[r2SCAN] manganese aluminum silicide Mn2Al2Si [P4/nmm], (100) face: surface energy = 1.66 J/m²